Computed values

| Compound | Space group | Method | Result |
|---|---|---|---|
| RuCoCuAl | P4mm, no. 99 | PBEsol | density of states within about 0.2 eV of the Fermi level 1.169 states/eV per atom; mean Fermi velocity 2.595 10⁵ m/s; spin polarisation near the Fermi level -38.50 %; shear modulus (Hill average) 83.59 GPa; Young's modulus (Hill average) 220.5 GPa; elastic constant C11 238.6 GPa |
| ZrIr2Co | P4/mmm, no. 123 | HISS+SOC | lowest optical phonon at the zone centre (negative if imaginary) 141.8 cm⁻¹ |